Calculated properties

| Formula | Case | Method | Remark | ¹¹⁵In C_Q [MHz] | ηQ |
|---|---|---|---|---|---|
| am-InGaZnO4 | In atom (with a share of the trapped electrons; neighbours O at 2.16, 2.35, 2.35 and 2.64 Å; nearest metal Ga at 3.28 Å; 3.98 Å from the defect) at interstitial H (charge -1; as a hydroxyl; nearest metals In at 2.4 Å, Zn at 2.5 Å, Ga at 2.6 Å, Zn at 2.9 Å and In at 3.0 Å) | HSE06 on r2SCAN geometries | such values missed their lab check, which had only other elements; a learned potential made the glass; the structure isn't a minimum in HSE06; it may ionize in a larger cell; metals trap two of the electrons, and in HSE06 such forms are almost never as stable as charge +1 | -201 | 0.52 |